* α-cristobalite SiO2(101) with 4.9 single silanols per nm², band of the antisymmetric C-H stretch of CH2 bonded to C and Zn (mixed with the antisymmetric C-H stretch of CH3 bonded to C; one mode per cell) at the reacting site after the step Hf-O-H* + ZnEt2 → Hf-O-ZnEt* + C2H6 (earlier: HfCl4 binds at O-H and loses Cl as HCl, then H2O replaces the grafted group's Cl with OH, releasing HCl (three times)), 1.6 nm² cell: r2SCAN+rVV10 (remark: not checked against measurements; the product may have lower forms) integrated IR absorption intensity per cell, polarised along the surface normal 7.2 km/mol
* clean (-111) surface of HfO2 in the monoclinic phase, band of the torsion of CH3 bonded to N (the 3rd highest in wavenumber of 3 such; one mode per cell) at the reacting site after the step SiMe2(NMe2)2 → SiMe2(NMe2)* + NMe2*, 1.3 nm² cell: PBEsol (remark: such values missed their lab check in r2SCAN+rVV10; the product may have lower forms; less sure, as it couples to atoms that were held) harmonic vibrational frequency 290 1/cm
* bare aluminum (111) substrate, band of the antisymmetric Ru-C stretch of CH bonded to two C and Ru (mixed with the skeletal bend at CH bonded to two C and Ru; 2 modes per cell) at the reacting site after the step RuCp2 → Ru(C5H5)* + C5H5*, 1.1 nm² cell: rev-vdW-DF2 (remark: not checked against measurements; the product may have lower forms) integrated IR absorption intensity per cell, polarised along the surface normal 0.1 km/mol
* sapphire (Al2O3), aluminum-site zinc paired with oxygen-site carbon, charge -1, spin 1, about C1 symmetry, nucleus: C with 3 Al at 1.91 to 2.07 Å and 1 Zn at 2.14 Å, part of the defect and with the most spin: HSE06 smallest-magnitude principal value of the ¹³C hyperfine tensor -45.8 MHz, ¹³C hyperfine principal value A_2 (intermediate in magnitude) 53.0 MHz, largest-magnitude principal value of the ¹³C hyperfine tensor 60.3 MHz, core-polarization contribution to the ¹³C isotropic hyperfine coupling constant -76.5 MHz